1. the reaction cyclo[CH(SiH)CHCHCHCH]* → cyclo[CH(Si)CHCHCHCH]* + H* on Ru/Si-terminated CsCl-type RuSi(110): RPBE//rev-vdW-DF2 (remark: not checked against measurements) ΔE<sub>rxn</sub> (species adsorbed separately) 0.46 eV
2. the reaction HCO* → CO* + H* on Si-terminated PtSi(011) (axes b < a < c): harmonic transition-state theory on rev-vdW-DF2 (remark: this method missed its lab check on barriers) log10 of the rate constant of the forward reaction in s⁻¹ at 200 °C 7.8, log10 of the rate constant of the forward reaction in s⁻¹ at 300 °C 9.0, log10 of the rate constant of the forward reaction in s⁻¹ at 400 °C 9.9, log10 of the reverse rate coefficient in s⁻¹ per surface site at 300 °C, for unit coverages of the reacting species 6.6
3. hydroxylated monoclinic ZrO<sub>2</sub> (-111) slab, 4.5 bridging OH per nm², 4.5 OH per nm² replaced by F, removal of one surface atom as ZrF4(g), surface area of 1.33 nm² per cell: r²SCAN+rVV10 (remark: not checked against measurements; an upper bound) removal energy of the most easily removed site found, with surface species providing any ligands 8.41 eV
4. gaseous acac, name: the neutral radical of the acetylacetonato ligand: ωB97M-V//ωB97X-D3(BJ) carbon 2p content of the orbital containing the added electron in the relaxed negative ion 57 %, oxygen 2p content of the orbital containing the added electron in the relaxed negative ion 40 %, RMS radius of the excess-electron orbital in the relaxed anion 1.8 Å
5. BN (F-43m), interstitial Ru: DD-RSH-CAM (remark: a lower state may be missing; not converged with the cell's size; less sure for a partly filled d or f shell; this method missed its lab check) trap level E<sub>t</sub> − E<sub>v</sub> (0/-1) 5.26 eV, trap depth E<sub>c</sub> − E<sub>t</sub> (0/-1) 1.29 eV, trap level E<sub>t</sub> − E<sub>v</sub> (-1/-2) 5.86 eV, trap depth E<sub>c</sub> − E<sub>t</sub> (-1/-2) 0.68 eV
6. the gas-phase dissociation BuPO3H2 → CH2CH2P(O)(OH)2 + C2H5, parent molecule: butylphosphonic acid: CCSD(T)//ωB97X-D3(BJ) (remark: not checked against measurements) bond dissociation energy at 0 K 3.76 eV
7. otherwise clean Si(001)-2×1 in which one Ge atom sits in the nearest like top site that has no bond to the site, reaction SiH2* → SiH* + H* (decomposition of an adsorbed fragment; the group's H moves to a surface Si atom that is two bonds from its site) bridging the two atoms of one dimer (Si and Si), A = 2.36 nm² per surface cell: transition-state theory on HSE06-D3(BJ)//r²SCAN+rVV10 (remark: r2SCAN+rVV10 missed its lab check on barriers; the path was followed in a higher electronic state) log₁₀ of the first-order rate constant for barrier crossing at 400 °C, in s⁻¹ 4.5, log₁₀ of the first-order rate constant for barrier crossing at 600 °C, in s⁻¹ 6.5, log₁₀ of the first-order rate constant for barrier crossing at 800 °C, in s⁻¹ 7.7, log₁₀ of the first-order rate constant for barrier crossing at 1000 °C, in s⁻¹ 8.5
8. β-silicon nitride, carbon interstitial, μ<sub>tot</sub>(q = -1) = 1 μB, μ<sub>tot</sub>(q = -2) = 0 μB, q = -2 in a metastable atomic configuration: HISS (remark: such values missed their lab check) vertical photoluminescence energy for electron capture at charge -1 1.17 eV, vertical photoionization energy for electron emission from charge state -2 4.08 eV, vertical luminescence energy for valence-band hole capture, initial defect charge -2 2.54 eV, vertical optical ionization energy, hole to the valence band, initial charge state -1 5.46 eV
9. isolated neutral H–As atom pair, lowest-energy spin-unrestricted solution found: scalar-relativistic r²SCAN net number of unpaired spins at a separation of 1.2 Å 2, net number of unpaired spins at a separation of 1.3 Å 2
10. gas-phase reaction e + TiCl<sub>3</sub>(OCH<sub>2</sub>CF<sub>3</sub>) → TiCl<sub>3</sub> + OCH<sub>2</sub>CF<sub>3</sub>⁺ + 2e with rearrangement of the cation: r²SCAN-D4//ωB97X-D3(BJ) (remark: not checked against measurements) minimum energy thermochemically required for the reaction at 0 K 12.07 eV
11. H-decorated O vacancy near the interface of amorphous HfO<sub>2</sub> on amorphous In<sub>2</sub>O<sub>3</sub>, a-In<sub>2</sub>O<sub>3</sub> side of interface 1, d = 1.3 Å: hybrid DFT (HSE06) (remark: one site in one model; a nearby site is lower; a lower state of another sort isn't counted; a lower structure may be missing; the passivant doesn't stay bonded at the defect; its depth differs with its charge; not checked against measurements) energy gain on capture of a free H atom (positive if bound), Fermi level at the a-In<sub>2</sub>O<sub>3</sub> valence band maximum 5.35 eV, binding energy of H relative to a free H atom (positive if bound), Fermi level at midgap of amorphous In<sub>2</sub>O<sub>3</sub> 4.33 eV, binding energy of H relative to a free H atom (positive if bound), Fermi level at the CBM of amorphous In<sub>2</sub>O<sub>3</sub> 3.31 eV
12. reaction 2 MoOCl3(g) + 2/3 B2H6(g) → Mo(s) + MoO2Cl2(g) + 4/3 BCl3(g) + 2 H2(g): ωB97M-V with measured sublimation enthalpies (remark: this method missed its lab check) change in enthalpy on reaction, ΔH, at 298 K -2.52 eV
13. orthorhombic Hf<sub>0.5</sub>Zr<sub>0.5</sub>O<sub>2</sub> (space group Pbca, antipolar), Hf<sub>16</sub>Zr<sub>16</sub>O<sub>64</sub> SQS supercell, one configuration, matched to the polar phase's (001) plane at +2% biaxial strain, own lowest-energy orientation: DFT (r2SCAN) (remark: not checked against measurements) total energy relative to the ferroelectric orthorhombic (Pca2_1) film -16.4 meV per formula unit
14. trigonal barium disilicide (P-3m1, no. 164), r2SCAN-optimized geometry: PBEsol + Boltzmann transport with a constant mean free path (remark: the same calculation in r2SCAN missed its lab check) ordinary Hall coefficient for B ∥ a and ω<sub>cτ</sub> ≪ 1 at 295 K (R<sub>H</sub> < 0 for electrons) 0.345 ×10⁻¹⁰ m³/C, initial slope dρ_H/dB of the ordinary Hall resistivity at 295 K for B ∥ c (negative if electron-like) -1.28 ×10⁻¹⁰ m³/C, low-field ordinary Hall constant at 295 K, averaged over field directions (positive if hole-like) -0.196 ×10⁻¹⁰ m³/C
15. indium arsenide (P6<sub>3</sub>mc, no. 186), (0001) intrinsic stacking fault with ...ABABCBCB... stacking: HSE06 on r²SCAN geometries (remark: not checked against measurements) planar fault energy -13.8 mJ/m²
16. zinc-blende InP (F-43m), interstitial P, charge +2, spin 1/2, about C3v symmetry, nucleus: In with 4 P at 2.54 to 2.63 Å, 3.42 Å from the atom with the most spin, mean of 3 alike: r²SCAN on HSE06 geometries (remark: this charge is never the stable one; the isotropic part lacks core polarization; in a test radical the isotropic part was over 25% off the all-electron value) ¹¹⁵In isotropic hyperfine constant 96.7 MHz, b(¹¹⁵In) (A∥ = a + 2b) 6.51 MHz
17. α-germanium telluride (R3m, no. 160), cadmium-on-germanium substitution: hybrid DFT (HSE06) (remark: a further charge may be stable; this method missed its lab check) single stable charge state of the dopant 0.00 e
18. gaseous AuCl2⁺, cation of: gold dichloride: ωB97M-V//ωB97X-D3(BJ) (remark: a ground state's spin is unsure) ground-state multiplicity 3
19. bare RuAl(110), surface Ru atom (bonded to 6 Al and 4 Ru, and to N of the adsorbate; level with the adsorbate-free surface's top heavy atom; one of 2 alike) beside reacted NF3 (split into N (on Al and Ru) and 3 × F (on Al and Ru)), coverage 1.00 per nm²: RPBE ΔSCF on r²SCAN+rVV10 geometries (remark: its lab check passed, but had no case like this; other products may be lower) ΔE<sub>B</sub>(Ru 3d5/2) relative to the substrate line 0.61 eV
20. the reaction Ru(acac)* → Ru* + acac* on Ru(10-15), acac: acetylacetonate: optB88-vdW//rev-vdW-DF2 (remark: the same calculation in rev-vdW-DF2 missed its lab check) activation energy from the adsorbed reactant 0.52 eV
21. aqueous reaction H3PO4 + In(OH)2(OGa(OH)2(H2O))(H2O) → P(O)(OH)2(OGa(OH)2(H2O)) + In(OH)3(H2O), 1 M undissociated species in pure water, implicit solvent only: LC-ωPBE-D3(BJ)/SMD//B3LYP-D4 (remark: checked against only a few measurements) Gibbs free energy of reaction at 25 °C -4.2 kJ/mol
22. zinc-blende boron phosphide (F-43m, no. 216), gallium-on-boron substitution, charge-neutral: r²SCAN + T-matrix and Boltzmann transport (remark: this method missed its lab check) number density of defects degrading the 300 K lattice thermal conductivity by 10% 1.4e+18 per cm³, number density of defects degrading the 300 K lattice thermal conductivity by 50% 3.7e+19 per cm³
23. ZnO in the P63mc structure containing 8.8×10²⁰ fluorine impurities per cubic centimeter on 2.08% of the oxygen lattice positions, neutral dopants arranged periodically, fixed undoped r2SCAN cell, without spin-orbit interaction: DFT (r2SCAN) (remark: not checked against measurements) n/N<sub>D</sub> 1
24. gas-phase dissociation iBu⁺ (rearranged) → iPr⁺ + CH2, parent molecule: isobutyl radical: ωB97M-V//ωB97X-D3(BJ) (remark: not checked against measurements) energy change on dissociation at 0 K 4.98 eV
25. orthorhombic Hf<sub>0.5</sub>Zr<sub>0.5</sub>O<sub>2</sub> slab between the (111) surfaces of two TiN electrodes, with a further 5.6 O atoms per square nanometre, Ti atom (bonded to 3 N at 1.99 to 2.09 Å, 2 O at 2.15 Å and 1 F at 2.42 Å; bonded to the added F; in the electrode's outer plane that the polarization points away from) at F on O's site (1.3 Å outside the electrode's outer plane that the polarization points away from) in a stack: PBEsol ΔSCF on r²SCAN geometries (remark: atoms' shifts narrowly missed their lab check; one small model of the interface; the oxide has a head-to-head domain wall) binding energy of the titanium 2p3/2 core level from the Fermi energy, calibrated using one experimental line 455.34 eV, ΔBE of Ti 2p (reference: mean line inside the electrode, defect absent) -0.26 eV, Ti 2p core-level shift in the initial-state approximation, relative to the average for atoms inside the electrode in the absence of the defect -0.06 eV, screening term of ΔBE(Ti 2p) vs. avg. BE inside the electrode without the defect -0.20 eV
26. dissociation of gas-phase ReOF⁺ into ReO⁺ and F: ωB97M-V//ωB97X-D3(BJ) (remark: not checked against measurements; a ground state's spin is unsure) energy change on dissociation at 0 K 5.23 eV
27. the gas-phase ion-pair formation e⁻ + BMe2(OSiH3) → BMe(OSiH3)⁺ + CH3⁻ + e⁻: PBE0-D3(BJ)//ωB97X-D3(BJ) (remark: not checked against measurements) minimum energy thermochemically required for the reaction at 0 K 9.93 eV
28. zinc-blende GaP (F-43m), W on Ga's site, net spin 1 μB at charge 0 and 0 μB at charge -1: HISS (remark: such values missed their lab check) luminescence band width at 0 K for capture of an electron by the defect with charge 0 0.12 eV, emission FWHM at 0 K for hole capture in charge state -1 0.12 eV
29. molybdenum disulfide, Mo recoil, 2H polytype, bonded to 6 S, 150-atom cell at 0 K, at r2SCAN+rVV10's lattice, kicked about 3° off the line of one of its bonds, towards that neighbour, 3° from pointing at a bonded neighbour, 130° from the c axis, on a line that passes 0.1 Å from the S atom 2.4 Å ahead: r²SCAN molecular dynamics max. KE of any other atom (E<sub>PKA</sub> = 6.91 eV) 2.6 eV, max. KE of any other atom (E<sub>PKA</sub> = 9.95 eV) 4.0 eV, max. KE of any other atom (E<sub>PKA</sub> = 11.9 eV) 5.1 eV, max. KE of any other atom (E<sub>PKA</sub> = 14.3 eV) 6.4 eV, max. KE of any other atom (E<sub>PKA</sub> = 15.7 eV) 7.2 eV, max. KE of any other atom (E<sub>PKA</sub> = 17.2 eV) 8.1 eV
30. non-crystalline In<sub>2</sub>O<sub>3</sub>, O vacancy holding one H (charge 0; as H on metal; the missing O was bonded to 3 In; nearest metals In at 1.6 Å, In at 2.1 Å, In at 2.4 Å, In at 3.1 Å and In at 3.8 Å): hybrid DFT (HSE06) (remark: not checked against measurements; a learned potential made the glass) energy above the average of the two neighbouring charge states (positive values indicate a form that is never stable) 1.88 eV
31. amorphous phase of In-Ga-Zn-O with 1:3:2 cation stoichiometry, O atom (neighbours Ga at 1.82 Å (which has 4 O), Zn at 2.03 Å (4 O), In at 2.13 Å (5 O), Zn at 2.37 Å (5 O)), 1 eV broadening applied, energies calibrated with the experimental ZnO peak, for defect-free quenched realization 4 after reorganising to a lower-energy structure: r²SCAN with half a core hole (remark: not checked against measurements; a learned potential made the glass) O K-edge XAS peak cross-section (1st of 2 peaks) 1.03 Mb, peak absorption cross section at the oxygen K edge (2nd peak out of 2) 1.13 Mb
32. one Na atom adsorbed on freestanding graphene with an SW defect, at the saddle point for penetration through the sheet: r²SCAN+rVV10 atom–sheet distance, measured from the sheet's mid-plane 0.18 Å, QTAIM charge of Na 0.82 e, Hirshfeld spin population of Na, N↑ − N↓ 0.01 Bohr magnetons, net spin moment 1 Bohr magnetons, minimum Na–C separation 2.10 Å, E<sub>def</sub> of the sheet 8.24 eV